Computed values

crystal & symmetry & case & method & remark & result \\
\hline
copper(I) iodide (CuI) & No. 216 & fully relaxed (111)[11$\bar{2}$] shear deformation & HSE06 on r2SCAN geometries & on a coarse k-mesh that may miss the band edges & energy gap E$_{g}$ at the strain of maximum r2SCAN stress 2.36 eV \\
the reaction Ir(Cp)* → Ir* + (Cp)* on Ir(100) & - & - & rev-vdW-DF2 & DFT didn't follow the whole path & d(Ir–C) at the transition state for the bond being cleaved 3.26 Å; imaginary frequency of the transition state (magnitude, rigid slab) 57 cm-1; q$_{ads}$(TS), net Bader charge -0.27 e; zero-point energy correction to the forward activation energy -0.06 eV \\
(101)-oriented alpha-cristobalite SiO$_{2}$ with 4.9 Q3 Si-OH surface sites per nm² & - & gain peak (mostly the O-H stretch of OH bonded to Si) in the infrared difference spectrum (after less before, reacting groups only, field normal to the surface, 20 cm-1 line width) of the step O-SiMe3* + AlMe3 → O-AlMe2* + SiMe4 (earlier: SiMe3(NMe2) binds at O-H and loses NMe2 as HNMe2), simulation cell of 1.6 nm² & r2SCAN+rVV10 & such values missed their lab check in r2SCAN+rVV10; the product may have lower forms & harmonic frequency ω 3777 cm-1 \\
rutile TiO2 with 1 Dy for Ti and 1 Ta for Ti in 16 formula units & - & lowest arrangement found, stress-free, space group Cm, the ideal rutile cell's axes a ≤ b & r2SCAN+rVV10 & not checked against measurements; the rutile cell can't hold a distortion that may lower it & lattice constant a 4.621 Å; length of lattice vector b 4.621 Å; c lattice parameter 2.997 Å; V$_{f}$.u. 32.00 Å³; maximum deviation from 90° of the angles between lattice vectors 0.4 ° \\
amorphous InGaO_x (In/Ga = 2/1) & - & In atom (with a share of the trapped electrons; neighbours O at 2.24, 2.24, 2.27, 2.35 and 2.36 Å; nearest metal In at 2.97 Å; 2.15 Å from the defect) at an O vacancy (charge 0; the missing O was bonded to 4 In; nearest metals In at 1.6 Å, In at 2.2 Å, In at 2.2 Å, In at 2.6 Å and In at 3.6 Å) & LAK on r2SCAN geometries & such values missed their lab check, which had only other elements; a learned potential made the glass; the sign means little, as η is near 1 & nuclear quadrupole interaction constant C_Q(¹¹⁵In) -31 MHz; EFG asymmetry parameter η 0.77 \\
ordered Hf$_{0.5}$Zr$_{0.5}$O$_{2}$ & No. 7 & F substitutional on O next to an Y substitutional on Hf, polar orthorhombic phase, Hf and Zr in alternate (001) planes, charge -1, spin 1/2, on the O site with 1 Hf and 2 Zr at a mean 2.11 Å, about C1 symmetry, nucleus: O with 2 Zr at 2.14 to 2.17 Å and 2 Hf at 2.14 to 2.19 Å, 2.17 Å from the atom with the most spin & HSE06 hybrid DFT & this charge is never the stable one & principal component of A(¹⁷O) with the smallest absolute value 3.42 MHz; intermediate-magnitude principal value of the ¹⁷O hyperfine tensor 4.87 MHz; largest-magnitude principal value of the ¹⁷O hyperfine tensor -16.5 MHz; core spin-polarisation contribution to A$_{iso}$(¹⁷O) 3.92 MHz \\
OH-terminated α-Al$_{2}$O$_{3}$(1$\bar{1}$02) with terminal and bridging OH densities of 4.1 and 4.1 nm⁻², respectively & - & surface Al atom (bonded to 5 O, and to Br of the adsorbate; 1.6 Å below the adsorbate-free surface's top heavy atom) beside reacted HBr (split into Br (on Al) and H (on O)), adsorbed at an areal density of 0.82/nm² & PBEsol ΔSCF on r2SCAN+rVV10 geometries & its lab check passed, but had no case like this; other products may be lower & ΔBE(Al 2p3/2) vs. the substrate peak 0.34 eV \\
gas-phase dissociative ionization e⁻ + AsMe2(OtBu) → AsMe(OtBu)⁺ + CH3 + 2 e⁻ & - & - & r2SCAN-D4//ωB97X-D3(BJ) & not checked against measurements & thermodynamic threshold (T = 0 K) 9.47 eV \\